gas-phase dissociative electron attachment e⁻ + TMDSO → CH3SiHOSiH(CH3)2 + CH3⁻, parent molecule: 1,1,3,3-tetramethyldisiloxane | r2SCAN-D4//ωB97X-D3(BJ) (remark: not checked against measurements) | thermochemical threshold energy at 0 K 3.78 eV
gas-phase dissociative electron attachment e⁻ + ZnEt(NHtBu) → ZnEt⁻ + NHtBu | r2SCAN-D4//ωB97X-D3(BJ) (remark: not checked against measurements) | thermochemical threshold energy at 0 K 2.43 eV